DFT results

[HISS] O vacancy with added N near the Al₂O₃/4H-SiC(0001) interface, 0.8 Å into a-Al₂O₃ from interface 1, Al₂O₃/4H-SiC(0001) (Si face) (remark: one site in one model; includes a wider rearrangement of the stack; not checked against measurements): passivation energy E_pass vs. N₂ molecules at EF = Ev + Eg/2 of 4H-SiC (exothermic if negative) = -1.60 eV, NH₃-based passivation reaction energy with 3/2 H₂ by-product (negative if exothermic), Fermi energy at mid-gap of 4H-SiC = -0.37 eV
[HISS] a Se vacancy with added N near the interface of amorphous Al2O3 on monolayer WSe2, 1.6 Å into the monolayer WSe2 from interface 1 (remark: one site in one model; includes a wider rearrangement of the stack; not checked against measurements): passivation energy with atoms taken from or released to N₂ molecules, EF at mid-gap of 1L WSe₂ (negative exothermic) = -1.94 eV, passivation reaction energy (negative if exothermic) from NH3, releasing 3/2 H2 (Fermi level at mid-gap of monolayer WSe2) = -0.71 eV
[HSE06] an O vacancy with added N near the interface of Al2O3 on As-terminated GaAs(001), 1.8 Å into the amorphous Al2O3 from interface 1, the upper As-terminated (001) face of GaAs against Al2O3 (remark: one site in one model; not checked against measurements): energy change upon passivation, with atoms supplied by or released as N₂ molecules and the Fermi energy at the center of the GaAs bandgap (negative when exothermic) = -3.60 eV, energy of passivation by NH₃ with release of 3/2 H₂ (exothermic if negative), Fermi level at mid-gap of GaAs = -2.48 eV
[HISS] V_O + N near the interface of a-Al₂O₃ on a-InGa₃Zn₂O₈, 5.2 Å from interface 1 on the amorphous Al₂O₃ side (remark: one site in one model; a lower structure may be missing; the defect moves or rebonds away from this site; includes a wider rearrangement of the stack; not checked against measurements): energy change on passivation, atoms exchanged with N₂ molecules, Fermi level at midgap of amorphous InGa₃Zn₂O₈ (negative if exothermic) = 1.61 eV, defect passivation energy using NH₃ precursor, 3/2 H₂ released, mid-gap Fermi level of amorphous InGa₃Zn₂O₈ (negative = energy released) = 2.83 eV